First-principles data

| Crystal | Symmetry | Case | Functional | Remark | Result |
|---|---|---|---|---|---|
| pristine Co(0001) | - | surface Co atom (bonded to 9 Co, and to Al of the adsorbate; 0.2 Å above the adsorbate-free surface's top heavy atom; one of 2 alike) beside the adsorbed product of the step AlHMe2 → AlMe2* + H*, at a coverage of 1.19/nm² | PBEsol ΔSCF on r2SCAN+rVV10 geometries | its lab check passed, but had no case like this; its calibration, in a metal, may not carry over; the product may have lower forms; about the mean of a spin-split line | Co 2p3/2 core-level binding energy relative to E_F (calibrated against one experimental peak) 778.21 eV |
| Mo diffusion along the Σ7 (21-30)[0001] symmetric tilt grain boundary in hcp Ru | - | - | RPBE | the same calculation in r2SCAN missed its lab check | energy of the segregated solute minus that at its most stable site in bulk Ru -0.36 eV |
| unsupported GaN(100) film (NaCl structure, Fm-3m, 8 cation layers) | - | (2×2) surface cell of 36 Å², 2 H2O adsorbed per side | r2SCAN+rVV10 | not checked against measurements; it may have no barrier to the lower form; only metastable | average Bader charge on the cations of cation plane 1, counting inwards from the surface (mean of the two sides) 1.73 e; average Bader charge on the cations of cation plane 2, counting inwards from the surface (mean of the two sides) 1.73 e; average Bader charge on the cations of cation plane 3, counting inwards from the surface (mean of the two sides) 1.73 e; average Bader charge on the cations of cation plane 4, counting inwards from the surface (mean of the two sides) 1.74 e |
| amorphous In-Ga-Zn oxide (In:Ga:Zn = 10:1:1) | - | O atom (bonded to 4 In at 2.11 to 2.35 Å), defect-free, quenched sample 7 | LAK on r2SCAN geometries | such values missed their lab check; a learned potential made the glass; the sign means little, as η is near 1 | ¹⁷O quadrupole coupling C_Q (eQV_zz/h) 2.26 MHz |
| OsAl | Pm-3m | Si dopant on an Os site, chemical potentials bounded by the elemental phases or spontaneous vacancy formation, competing compounds not considered | PBEsol on r2SCAN geometries | not checked against measurements | solution energy of Si under Os-rich conditions, relative to bulk Si 0.52 eV; solution energy of Si under Al-rich conditions, relative to bulk Si -0.19 eV |
| free-standing Hf0.5Zr0.5O2 slab (parent phase: antipolar orthorhombic Pbca, orientation: (001), cation layers: 6) | - | layered order with alternate Hf and Zr planes, 10.0 × 5.2 × 5.1 Å reference cell for indices, +3% biaxial lattice strain, no surface passivation | r2SCAN+rVV10 | not checked against measurements; it may have no barrier to the lower form; only metastable; the k-mesh can miss a band edge | electron affinity χ referenced to the bulk CBM on the side with the higher vacuum level 4.06 eV; electron affinity measured from the bulk E_C to the lower of the two surface vacuum levels 3.90 eV |
| In-Zn-O in the amorphous phase (In:Zn at. ratio 2:1) | - | In atom (bonded to 4 O; 2.57 Å from the defect) at interstitial H (charge +1; as a hydroxyl; nearest metals In at 2.6 Å, In at 2.6 Å, In at 2.6 Å, In at 2.7 Å and Zn at 2.8 Å) | r2SCAN | such values missed their lab check, which had only other elements; a learned potential made the glass; includes a lasting rearrangement of the glass; the sign means little, as η is near 1 | QCC C_Q for In-115 -396 MHz; EFG asymmetry parameter η 1 |
| β-Si3N4 | P63/m | Al on Si's site next to C on N's site, in its lowest form at each charge | DD-r2SCAN | the pair may not be bound; the supercell may bias an open shell's anisotropy; not checked against measurements | sensitivity of the defect formation energy to biaxial tensile strain in the (001) plane, charge state -1, electron chemical potential at the VBM -173 meV/%; rate of change of the formation energy with uniaxial-stress tensile strain along [100], q = -1, Fermi energy at the valence band edge, lowest value over orientations -61 meV/%; formation energy change per unit tensile strain under [100] uniaxial stress, highest value over orientations, q = -1, E_F at the valence band maximum -37 meV/% |
| gaseous V(NHMe)4⁻ | - | triplet, anion of: tetrakis(methylamido)vanadium | ωB97X-D3(BJ) | - | r(V-N) (center to ligand) 1.963 angstrom; narrowest N–V–N angle 99 deg; maximum N-V-N angle 130 deg |
| aqueous oxidation of the Si-C bond in SiF3-CH2SiH3, a cluster model of SiC or SiCO, by the HO2⁻ anion | - | microsolvated by 3 additional H2O, c(etchant) = 1 mol/L, oxidation in multiple steps | ωB97M-V/SMD//B3LYP-D4 | this method missed its lab check; the change with temperature is unreliable; probably too high, as this functional overestimates saddles with a long O-O bond | Gibbs free energy barrier at 80 °C (largest rise from the reactants or any preceding minimum, including off-path minima) 132.8 kJ/mol; log10 of the reaction rate per bond in 1/s from the Eyring equation at 80 °C with 1 M etchant -6.8 |
| OH/H-terminated Si(100)-(2×1) (one of each per dimer, all OH on the same side of the dimer row) | - | band of the Si-O stretch of OH bonded to Si (2 modes per cell) at the reacting site before the step O-H* + MoO2Cl2 → O-MoO2Cl* + HCl, in-plane cell area of 1.2 nm² | rev-vdW-DF2 | - | bond length averaged over the stretching bonds 1.685 angstrom |
| α-cristobalite SiO2(101) with 4.9 single silanols per nm² | - | band of the Si-O stretch of OH bonded to Al and Si (one mode per cell) at the reacting site after the step O-SiMe3* + AlMe2(OiPr) → O-AlMe(OiPr)* + SiMe4 (earlier: SiMe3(NMe2) binds at O-H and loses NMe2 as HNMe2), 1.6 nm² cell | r2SCAN+rVV10 | not checked against measurements; the product may have lower forms; less sure, as it couples to atoms that were held | IR intensity per cell with the field normal to the surface 42 km/mol |
| SiHI2 on the mixed silicon/titanium-terminated Ti5Si3 (0001) surface | - | - | rev-vdW-DF2 | the program warned about an electronic state; some starts fell apart, so it may be short-lived | q_ads (Bader) -0.84 e; work function change upon adsorption at one adsorbate per 1.44 nm² -0.03 eV; wavenumber of the stiffest harmonic adsorbate mode 1748 cm⁻¹ |
| AlN | - | N–Y complex (N_i–Y_Al), charge +2, spin 1/2, about C1 symmetry, nucleus: Al with 4 N at 1.82 to 1.96 Å, 2.79 Å from the atom with the most spin | HSE06 | the isotropic part lacks core polarization | smallest-magnitude principal value of the ²⁷Al hyperfine tensor 18.7 MHz; principal ²⁷Al hyperfine coupling of second-largest magnitude 19.0 MHz; largest-magnitude principal value of the ²⁷Al hyperfine tensor 41.4 MHz |
| the gas-phase ion-pair formation e⁻ + Hf(iPr)(NMe2)3 → Hf(NMe2)3⁺ + iPr⁻ + e⁻ | - | - | B2GP-PLYP-D3(BJ)//ωB97X-D3(BJ) | not checked against measurements | thermochemical reaction threshold ΔE(0 K) 8.59 eV |
| GaAs | - | Zn interstitial defect, charge state +1, 1 unpaired electron, free-carrier scattering neglected | PBEsol (partly with r2SCAN force constants) + T-matrix and Boltzmann transport | the same calculation in r2SCAN missed its lab check on dopants that give free carriers; the defect's scattering is probably a little low; leaves out scattering by the defect's spin or reorientation; from a small supercell, whose images affect the defect strongly | lattice heat conductivity for 1 × 10¹⁷ defects per cubic centimetre at 300 K 35.9 W/mK; phonon heat conductivity for 1 × 10¹⁸ defects per cubic centimetre at 300 K 35.5 W/mK; 300 K lattice thermal conductivity at a defect density of 1E19 cm-3 32.4 W/mK; phonon thermal conductivity at 300 K and a defect density of 1 × 10²⁰ cm⁻³ 21.8 W/mK; lattice thermal conductivity at 300 K for a defect concentration of 1 × 10²¹ cm⁻³ 9.71 W/mK |
| gas-phase dissociative electron attachment e⁻ + Sc(NMe2)2(OH) → Sc(NMe2)2 + OH⁻ | - | - | r2SCAN-D4//ωB97X-D3(BJ) | not checked against measurements | thermochemical reaction threshold ΔE(0 K) 3.79 eV |
| the gas-phase ligand exchange ScBr3 + In(CH3)3 → Sc(CH3)Br2 + In(CH3)2Br | - | - | collision-limit rate theory on r2SCAN-D4//ωB97X-D3(BJ) | not checked against measurements; no saddle was found, and the real rate may be far lower; the pair may be trapped as a complex | upper bound on log10(k_∞/cm³ molecule⁻¹ s⁻¹) at 100 °C -14.2; upper bound on log10(k_∞/cm³ molecule⁻¹ s⁻¹) at 200 °C -13.0; upper bound on log10(k_∞/cm³ molecule⁻¹ s⁻¹) at 300 °C -12.2; upper bound on log10(k_∞/cm³ molecule⁻¹ s⁻¹) at 400 °C -11.6 |
| Si–F bond-breaking reaction of Si(OH)3-F with water in the aqueous phase | - | +4 explicit H2O, pure H2O, associative | DLPNO-CCSD(T)/CBS//B3LYP-D4 plus ωB97M-V/SMD solvation | this method missed its lab check; in ωB97M-V/SMD it lies below a neighboring minimum, so is no barrier from that side | relative Gibbs energy of TS2 (hydrogen transfer, 25 °C, separated reactants as zero) 49.7 kJ/mol |
| Ga-Zn-O in the amorphous phase (Ga:Zn at. ratio 1:1) | - | O atom (bonded to 2 Ga and 1 Zn; 3.17 Å from the defect) at an O vacancy holding one H (charge -1; as H on metal; the missing O was bonded to 2 Ga and 1 Zn; nearest metals Zn at 1.7 Å, Ga at 1.7 Å, Ga at 2.1 Å, Zn at 3.4 Å and Ga at 3.5 Å) | LAK on r2SCAN geometries | such values missed their lab check; a learned potential made the glass; metals trap two of the electrons | ¹⁷O quadrupole coupling C_Q (eQV_zz/h) 5.14 MHz |
| SrVO3(001)/BaTiO3(001)/SrRuO3(001) stack, listed top to bottom, with both electrodes SrO-terminated and tetragonal P4mm BaTiO3, short-circuited | - | 17 cation planes thick, ending in TiO2, cubic perovskite SrRuO3 and cubic perovskite SrVO3 strained to fit the film, abrupt single-domain model, polarized away from the top interface, at the interface that the polarization points toward | r2SCAN+rVV10 | not checked against measurements | interfacial Ti–Sr contact density (Ti in the film, Sr in the electrode) 25.4 per nm²; shortest Ti(film)–Sr(electrode) distance 3.40 angstrom; average Ti(film)–Sr(electrode) contact distance 3.40 angstrom; interfacial Ba–Sr contact density (Ba in the film, Sr in the electrode) 6.4 per nm²; shortest Ba(film)–Sr(electrode) distance 3.98 angstrom; average Ba(film)–Sr(electrode) contact distance 3.98 angstrom |
| 2H-MoSe2 | - | Er dopant on a Mo site | r2SCAN+rVV10 with HSE06 band edges | a charge may not be stable; this method missed its lab check; 4f levels left out | ε(3-/2-) − E_v 1.26 eV; E_c − ε(3-/2-) 0.13 eV |
| Si–O bond cleavage in Si(GeH3)3-OH (a cluster model of SiGe) by HF2⁻ in aqueous solution | - | explicit solvation by 3 further H2O, 1 mol dm⁻³ etchant, by an associative mechanism | ωB97M-V/SMD//B3LYP-D4 | this method missed its lab check | free energy of activation ΔG_act (25 °C, max. rise from reactants or any prior minimum) 49.4 kJ/mol; log10 of the reaction rate per bond in 1/s from the Eyring equation at 25 °C with 1 M etchant 4.1; log10 of the bimolecular Eyring rate constant per bond (L mol⁻¹ s⁻¹, 25 °C, dilute limit) 4.1 |
| ZnO (wurtzite), Ca content 8.33% of cation sites | - | uniform switching path through layered-hexagonal, (0001) film, ε_biax = +2%, one quasirandom Zn44Ca4O48 cell | HSE06 on r2SCAN+rVV10 geometries | - | calculated E_g (at the transition state) 3.09 eV |